Calculated properties

crystal	system	theory	remark	ionization potential (IP) [eV]
InGaS₂	two-dimensional crystal	DFT-LDA	-	6.54
WRe₂S₆	two-dimensional crystal	HSE06@PBE	-	5.07
CdPb₅O₆	two-dimensional crystal	DFT (PBE)	doubtful	4.57
GeTe	two-dimensional crystal, under an in-plane biaxial strain of -1.5%	DFT (PBEsol)	-	3.84